Simulation summary

| Compound | System | Functional | Remark | Binding energy (positive if bound) relative to 3 free H atoms (Fermi level at the VBM of Si0.75Ge0.25) [eV] | Binding energy (positive if bound) relative to 3 free H atoms (Fermi level at mid-gap of Si0.75Ge0.25) [eV] | Binding energy (positive if bound) relative to 3 free H atoms (Fermi level at the CBM of Si0.75Ge0.25) [eV] |
|---|---|---|---|---|---|---|
| a Si vacancy with added 3 H near the interface of HfO2/SiO2 on Si0.75Ge0.25(001) strained to Si | 3.1 Å into the Si0.75Ge0.25 from interface 1, the upper (001) face of Si0.75Ge0.25 against SiO2 | HSE06 | one site in one model; the defect moves or rebonds away from this site; an unsure charge correction; not checked against measurements | 7.14 | 5.27 | 3.70 |